Calculated properties

dissociation of adsorbed CH into C* and H* on Mo(321) was studied in RPBE//rev-vdW-DF2, where its activation energy from the adsorbed reactant equals 0.76 eV.
the reaction CH2CHCHC* → CHCHCHC* + H* on Si-terminated C49-TiSi2(021) (axes a < c < b) was studied in rev-vdW-DF2 (remark: this method missed its lab check), where its activation energy from the adsorbed reactant equals 0.88 eV.
the reaction NO* → N* + O* on Al/Sc-terminated Al3Sc(111) was studied in RPBE//rev-vdW-DF2, where its activation energy from the adsorbed reactant equals 0.35 eV.
Within RPBE//rev-vdW-DF2, HCN(a) → CH(a) + N(a) on the Si-terminated (110) face of Mo₃Si is found to have an activation energy from the adsorbed reactant of 0.92 eV and a saddle-point energy with respect to the gaseous reactant of 0.25 eV.
Within RPBE//rev-vdW-DF2, the reaction Al(N(CH3)2)(acac)* → Al(N(CH3)2)* + acac* on Al-terminated θ-CuAl2(001) (acac: acetylacetonate) (remark: DFT didn't follow the whole path) is found to have an activation energy from the adsorbed reactant of 1.21 eV.
Within r2SCAN+rVV10//rev-vdW-DF2, Ru(CH₃)F₄* → RuF₄* + CH₃* on Ru(0001) (remark: the same calculation in rev-vdW-DF2 missed its lab check; further bonds break past the saddle) is found to have an activation energy from the adsorbed reactant of 0.21 eV.
Within RPBE//rev-vdW-DF2, CCN(ads) → CN(ads) + C(ads) on Si-terminated CoSi₂(111) is found to have an activation energy from the adsorbed reactant of 1.40 eV.
the reaction Ti(N(CH3)2)2Cp(NH)* → Ti(HN(CH3)2)(N(CH3)2)CpN* on N/Ti-terminated TiN(100) was studied in RPBE//rev-vdW-DF2 (remark: a much lower path may exist), where its activation energy from the adsorbed reactant equals 0.57 eV.